Calculated properties

compound, space group, system, functional, remark, electron band mass [m0], experiment
monoclinic SrSbO3, C2/m, -, PBEsol, -, 0.34, -
tetragonal Ba3ZnAs2O, P4/mmm, at 2 GPa, r²SCAN, -, 0.45, -
triclinic H3Se2, P1, at 3 GPa, TASK, -, 0.37, -
trigonal KInMo2O8, P-3m1, -, PBEsol, -, 2.74, -
orthorhombic Ga2O3, Pnma, +0.75% uniaxial strain along [100], rev-vdW-DF2, -, 0.24, "unstrained Ga2O3 (β, C2/m): electron mass 0.28 m_e (single crystal, approximate)"
monoclinic SrTa2Nb2O11, Cm, -, r²SCAN, -, 3.59, -
tetragonal CaTiO3, -, -, HSE06, doubtful, 0.77, -
O1-NiO2, P-3m1, +1.6% uniaxial strain along [1-100], LDA, doubtful: it relaxed to a cell whose proportions differ from the given one's by over 8%, 0.72, -
monoclinic SnSeO5, C2/c, at 1.5 GPa, PBEsol, -, 0.46, -
triclinic CaMgMo2N6, P1, -2% biaxial strain in the (010) plane, vdW-DF, doubtful: the gap is so narrow that the bands may be inverted, 0.75, -
tetragonal HfGeO4, P-4m2, -, MS2, -, 0.26, -
Zn3SeTe2, C222, -, PBEsol, -, 0.05, -
tetragonal ordered CsBaAs0.5Sb0.5, P4mm, -, LDA, doubtful, 0.27, -
P2O5, P63/mmc, -, SOGGA11, -, 0.64, -
Be2SnGePAs3, P1, at 0.5 GPa, PBEsol, -, 0.30, -
orthorhombic LaSO, Cmce, -3.6% biaxial strain in the (010) plane, PBEsol, -, 0.65, -
triclinic C4H12F4O2Se2Sn2, P-1, +1.2% uniaxial strain along [100], r²SCAN+D3(BJ)-ATM, doubtful, 2.04, -
SiSe2, C2/c, -, r²SCAN, -, 0.45, -
orthorhombic ordered W0.75Mo0.25S2, Imm2, -1% biaxial strain in the (010) plane, rev-vdW-DF2, doubtful, 0.54, -
tetragonal Ag2InAsSe4, I-4, -, PBEsol, -, 0.33, -
orthorhombic CH4N2Se, Pmc2_1, -, TASK, -, 2.58, -
CS2, P42/mnm, -, vdW-DF, doubtful, 1.74, -
y-Y2Si2O7, -, -2% biaxial strain in the (001) plane, r²SCAN, -, 0.50, -
triclinic C7H11NO5, P-1, -, rVV10, doubtful, 7.53, -